Computed values

With DFT (PBEsol), we obtain for the (110) facet of Au3Cu (P4/mmm) (thickness t = 4.1 Å) a nearest-neighbor distance averaged over all atoms of 2.663 Å, a z_max − z_min of the slab's atomic positions of 2.030 Å and a shortest interatomic contact of 2.603 Å.
With PBE+D3(BJ), we obtain for a 2D slab of IO3 (P-1) (2 layers thick) a conduction band minimum below the vacuum level of 6.15 eV.
With DFT (PBEsol), we obtain for In substituting for Sn in SnPbGe2 (Pmm2) (12.5% In) a density of states within about 0.4 eV of the Fermi energy of 0.244 states/eV per atom.
With DFT (PBE), we obtain for the (110) surface of TiNbRu2 (Fm-3m) (8.9 Å film) a work function φ of 4.44 eV.